formula	system	method	remark	result
F-covered diamond(100) at 11.9 F atoms/nm², starting from the clean (2×1) symmetric-dimer surface	reaction F(g) → F(surface), 1.01 nm^2 surface supercell	r2SCAN+rVV10	this method missed its lab check on metals; r2SCAN+rVV10's magnetism here may be an artefact	mean reaction energy (from zero up to this coverage) -4.73 eV
freestanding (001)-oriented tetragonal ZrO2 (P42/nmc) thin film with a thickness of 8 cation layers	indices for (a, b, c) = (3.6, 3.6, 5.2) Å, 2 H2O(ads) per 26 Å² on each side	r2SCAN+rVV10	not checked against measurements; it may have no barrier to the lower form; only metastable	surface stress along the cell's 5.08 Å edge (positive if tensile) -1.82 N/m; surface stress perpendicular to the cell's 5.08 Å edge (positive if tensile) -1.81 N/m; magnitude of the shear surface stress along the cell's 5.08 Å edge 1.34 N/m
amorphous In-Ga-Zn-O (In:Ga:Zn = 2:2:1)	O atom (bonded to 3 Ga at 1.85 to 2.02 Å), pristine structure from quench run 5	HSE06 on r2SCAN geometries	such values missed their lab check; a learned potential made the glass	quadrupole coupling C_Q of ¹⁷O 4.28 MHz
OH-terminated α-cristobalite SiO2(101) with 4.9 single Si-OH groups per nm²	band of the torsion of CH3 bonded to N (3 modes per cell) at the reacting site after the step O-H* + HfCp(NMe2)3 → O-Hf(C5H5)(NMe2)2* + HNMe2, supercell cross-section 1.6 nm²	r2SCAN+rVV10	such values missed their lab check in r2SCAN+rVV10; the product may have lower forms; less sure, as it couples to atoms that were held	harmonic wavenumber (intensity-weighted mean) 327 cm-1; harmonic wavenumber with D in place of H 295 cm-1